DFT results

At the DFT (LDA) level, ordered WS0.5Se1.5 in P-6m2 shows a calculated smallest direct gap of 0.830 eV.